DFT (r2SCAN) gives Co2NiAg in I4/mmm an elastic constant C33 of 236.0 GPa, an elastic constant C44 of 83.41 GPa and a largest spin moment on one atom of 2.039 μB.
DFT (r2SCAN) gives Ti3RhPt2 in P4/mmm an elastic constant C33 of 335.6 GPa, an elastic constant C44 of 78.50 GPa, a Poisson's ratio (Hill average) of 0.350, a longitudinal speed of sound in a polycrystal of 5.082 km/s, a transverse speed of sound in a polycrystal of 2.439 km/s and an elastic Debye temperature of 330.3 K.
hybrid DFT (HSE06) predicts that Sc2Rh4Ag2B in I4/mmm has an elastic constant C33 of 243.5 GPa, an elastic constant C44 of 60.80 GPa, a Poisson's ratio (Hill average) of 0.332, a longitudinal speed of sound in a polycrystal of 5.249 km/s, a transverse speed of sound in a polycrystal of 2.633 km/s and an elastic Debye temperature of 358.0 K.
DFT-PBEsol predicts that SrIr2In2 in I4/mmm has an elastic constant C33 of 176.4 GPa, an elastic constant C44 of 33.80 GPa, a Poisson's ratio (Hill average) of 0.367, a longitudinal speed of sound in a polycrystal of 3.784 km/s, a transverse speed of sound in a polycrystal of 1.736 km/s and an elastic Debye temperature of 207.8 K.
DFT-PBEsol gives CrMo3C2N2 in P3m1 an elastic constant C33 of 843.3 GPa, an elastic constant C44 of 272.1 GPa, a Poisson's ratio (Hill average) of 0.222, a longitudinal speed of sound in a polycrystal of 9.120 km/s, a transverse speed of sound in a polycrystal of 5.454 km/s and an elastic Debye temperature of 848.4 K.
DFT-PBEsol predicts that Pt2Pd7 in P-31m has an elastic constant C33 of 331.3 GPa, an elastic constant C44 of 51.03 GPa, a Poisson's ratio (Hill average) of 0.377, a longitudinal speed of sound in a polycrystal of 4.603 km/s, a transverse speed of sound in a polycrystal of 2.043 km/s and an elastic Debye temperature of 280.7 K.
DFT (r2SCAN) gives Ru2Co2NiAl5 in R-3m an elastic constant C33 of 395.7 GPa, an elastic constant C44 of 125.8 GPa, a Poisson's ratio (Hill average) of 0.235, a longitudinal speed of sound in a polycrystal of 7.349 km/s, a transverse speed of sound in a polycrystal of 4.327 km/s and an elastic Debye temperature of 620.9 K.
DFT-PBEsol gives Ti5Ru4Zn in P4/mmm an elastic constant C33 of 303.2 GPa, an elastic constant C44 of 95.04 GPa, a Poisson's ratio (Hill average) of 0.284, a longitudinal speed of sound in a polycrystal of 6.424 km/s, a transverse speed of sound in a polycrystal of 3.529 km/s and an elastic Debye temperature of 482.8 K.
DFT-PBEsol predicts that Ti2Pd2Ag in P4/mbm has an elastic constant C33 of 190.2 GPa, an elastic constant C44 of 56.44 GPa, a Poisson's ratio (Hill average) of 0.367, a longitudinal speed of sound in a polycrystal of 4.972 km/s, a transverse speed of sound in a polycrystal of 2.282 km/s and an elastic Debye temperature of 304.4 K.
DFT-PBEsol gives WPd7 in I4/mmm an elastic constant C33 of 293.9 GPa, an elastic constant C44 of 108.1 GPa and a Poisson's ratio (Hill average) of 0.326.
hybrid DFT (HSE06) gives ZrCuGe in I4/mmm an elastic constant C33 of 265.3 GPa, an elastic constant C44 of 75.82 GPa and a Poisson's ratio (Hill average) of 0.234.
DFT-PBEsol gives Y2ZrZn3 in P-3m1 an elastic constant C33 of 146.5 GPa, an elastic constant C44 of 28.60 GPa, a Poisson's ratio (Hill average) of 0.308, a longitudinal speed of sound in a polycrystal of 4.455 km/s, a transverse speed of sound in a polycrystal of 2.346 km/s and an elastic Debye temperature of 286.1 K.
DFT-PBEsol predicts that Ti8Al2C3N3 in P3m1 has an elastic constant C33 of 333.0 GPa, an elastic constant C44 of 139.3 GPa and a Poisson's ratio (Hill average) of 0.213.
DFT-PBEsol predicts that Ti3VC2P2 in P3m1 has an elastic constant C33 of 383.6 GPa, an elastic constant C44 of 203.5 GPa, a Poisson's ratio (Hill average) of 0.259, a longitudinal speed of sound in a polycrystal of 8.690 km/s, a transverse speed of sound in a polycrystal of 4.957 km/s and an elastic Debye temperature of 719.8 K.
DFT-PBEsol gives V2W4CN5 in P3m1 an elastic constant C33 of 830.5 GPa, an elastic constant C44 of 190.7 GPa and a Poisson's ratio (Hill average) of 0.247.
DFT-PBEsol predicts that Mg3PdAl3Ge2 in P-62m has an elastic constant C33 of 127.8 GPa, an elastic constant C44 of 42.21 GPa, a Poisson's ratio (Hill average) of 0.277, a longitudinal speed of sound in a polycrystal of 5.682 km/s, a transverse speed of sound in a polycrystal of 3.157 km/s and an elastic Debye temperature of 403.4 K.
DFT-PBEsol predicts that Nb6WPd in I4/mmm has an elastic constant C33 of 302.8 GPa, an elastic constant C44 of 66.87 GPa, a Poisson's ratio (Hill average) of 0.352, a longitudinal speed of sound in a polycrystal of 5.339 km/s, a transverse speed of sound in a polycrystal of 2.549 km/s and an elastic Debye temperature of 332.4 K.
rVV10 gives Zr3TaS8 in R-3m an elastic constant C33 of 43.96 GPa, an elastic constant C44 of 5.28 GPa and a Poisson's ratio (Hill average) of 0.289.
DFT-PBEsol predicts that Cd4ZnSSe4 in R3m has an elastic constant C33 of 93.43 GPa, an elastic constant C44 of 14.96 GPa, a Poisson's ratio (Hill average) of 0.358, a longitudinal speed of sound in a polycrystal of 3.795 km/s, a transverse speed of sound in a polycrystal of 1.785 km/s and an elastic Debye temperature of 201.3 K.
DFT-PBEsol predicts that Ta2V2CN3 in P3m1 has an elastic constant C33 of 416.9 GPa, an elastic constant C44 of 23.78 GPa, a Poisson's ratio (Hill average) of 0.431, a longitudinal speed of sound in a polycrystal of 5.578 km/s, a transverse speed of sound in a polycrystal of 1.937 km/s and an elastic Debye temperature of 287.6 K.
DFT-PBEsol predicts that Zr2VCo3 in P63/mmc has an elastic constant C33 of 324.6 GPa, an elastic constant C44 of 49.68 GPa, a Poisson's ratio (Hill average) of 0.317, a longitudinal speed of sound in a polycrystal of 6.005 km/s, a transverse speed of sound in a polycrystal of 3.106 km/s and an elastic Debye temperature of 431.6 K.
DFT-PBEsol predicts that Ca2Ir2In in P4/mbm has an elastic constant C33 of 131.9 GPa, an elastic constant C44 of 35.02 GPa, a Poisson's ratio (Hill average) of 0.312, a longitudinal speed of sound in a polycrystal of 3.977 km/s, a transverse speed of sound in a polycrystal of 2.077 km/s and an elastic Debye temperature of 249.4 K.
DFT-PBEsol gives TiAuAl2 in P4/mmm an elastic constant C33 of 205.9 GPa, an elastic constant C44 of 81.01 GPa and a Poisson's ratio (Hill average) of 0.274.
DFT-PBEsol predicts that Sr2CaBN3 in P4/mmm has an elastic constant C33 of 105.8 GPa, an elastic constant C44 of 10.26 GPa and a Poisson's ratio (Hill average) of 0.346.
DFT-PBEsol predicts that RbScGeCl6 in P312 has an elastic constant C33 of 14.72 GPa, an elastic constant C44 of 7.34 GPa, a Poisson's ratio (Hill average) of 0.352, a longitudinal speed of sound in a polycrystal of 3.086 km/s, a transverse speed of sound in a polycrystal of 1.476 km/s and an elastic Debye temperature of 158.4 K.
DFT-PBEsol gives La4Zn2O in I4/mmm an elastic constant C33 of 98.08 GPa, an elastic constant C44 of 10.54 GPa, a Poisson's ratio (Hill average) of 0.346, a longitudinal speed of sound in a polycrystal of 3.679 km/s, a transverse speed of sound in a polycrystal of 1.785 km/s and an elastic Debye temperature of 202.1 K.
DFT-PBEsol gives Mg2Lu Laves phase an elastic constant C33 of 90.14 GPa, an elastic constant C44 of 23.21 GPa, a Poisson's ratio (Hill average) of 0.256, a longitudinal speed of sound in a polycrystal of 4.019 km/s, a transverse speed of sound in a polycrystal of 2.300 km/s and an elastic Debye temperature of 263.0 K.
DFT-PBEsol predicts that Sc3HfSn2C2 in P3m1 has an elastic constant C33 of 212.2 GPa, an elastic constant C44 of 69.73 GPa, a Poisson's ratio (Hill average) of 0.217, a longitudinal speed of sound in a polycrystal of 5.608 km/s, a transverse speed of sound in a polycrystal of 3.370 km/s and an elastic Debye temperature of 427.3 K.
DFT-PBEsol gives SrLaPt2As2 in P-3m1 an elastic constant C33 of 113.6 GPa, an elastic constant C44 of 34.54 GPa, a Poisson's ratio (Hill average) of 0.311, a longitudinal speed of sound in a polycrystal of 3.947 km/s, a transverse speed of sound in a polycrystal of 2.066 km/s and an elastic Debye temperature of 243.8 K.
DFT-PBEsol predicts that TaNb2O6 in P42/mnm has an elastic constant C33 of 384.6 GPa, an elastic constant C44 of 95.03 GPa and a Poisson's ratio (Hill average) of 0.316.
rVV10 predicts that Ta3Te2 in I4/mmm has an elastic constant C33 of 66.55 GPa, an elastic constant C44 of 8.26 GPa and a Poisson's ratio (Hill average) of 0.310.
DFT-PBEsol gives Cs3Rb2AuBi2 in R-3m an elastic constant C33 of 33.11 GPa, an elastic constant C44 of 3.48 GPa, a Poisson's ratio (Hill average) of 0.306, a longitudinal speed of sound in a polycrystal of 1.974 km/s, a transverse speed of sound in a polycrystal of 1.044 km/s and an elastic Debye temperature of 98.73 K.